{"compound": "a C dangling bond (backed by three Si) near the interface of SiO2 on the polar faces of 4H-SiC (model 3)", "system": "0.8 Å into the 4H-SiC from interface 2, the C face, (000-1), of 4H-SiC against SiO2, total charge +1, reaction: C-H + H on an anion → bare C + H2", "method": "r2SCAN", "remark": "one path at one site in one model; the same calculation in HSE06 missed its lab check", "activation barrier in the forward direction [eV]": 2.18}
{"compound": "SiO2 layer on Si(001) (model no. 3)", "system": "Si dangling bond (backed by three Si, a centre of the Pb family) near the interface, 0.9 Å into the Si from interface 1, total charge 0, reaction: Si-H + NH3 → Si-NH2 + H2", "method": "RPBE", "remark": "one path at one site in one model; not checked against measurements", "activation barrier in the forward direction [eV]": 1.20, "reverse barrier [eV]": 0.99, "energy difference between final and initial states, E_f − E_i [eV]": 0.21}
{"compound": "SiO2 on strained Si0.75Ge0.25(110), lattice-matched in-plane to Si", "system": "Si dangling bond (backed by three Si, a centre of the Pb family) near the interface, 0.9 Å into the Si0.75Ge0.25 from interface 1, total charge -1, reaction: Si-H + H in a bond of the channel → bare Si + H2", "method": "HSE06", "remark": "one path at one site in one model; the bonds that change differ from those named; this method missed its lab check", "activation barrier in the forward direction [eV]": 0.76, "reverse barrier [eV]": 0.91, "energy difference between final and initial states, E_f − E_i [eV]": -0.15}
{"compound": "regular Al-O bond near the interface of SiO2-covered polar Al0.25Ga0.75N faces", "system": "0.1 Å into the amorphous SiO2 from interface 1, the metal face, (0001), of Al0.25Ga0.75N against SiO2, total charge 0, reaction: Al-O + H2O → Al-OH + H-O", "method": "r2SCAN+rVV10", "remark": "one path at one site in one model; may include a change elsewhere in the stack; not checked against measurements", "activation barrier in the forward direction [eV]": 2.39, "reverse barrier [eV]": 0.15, "energy difference between final and initial states, E_f − E_i [eV]": 2.24}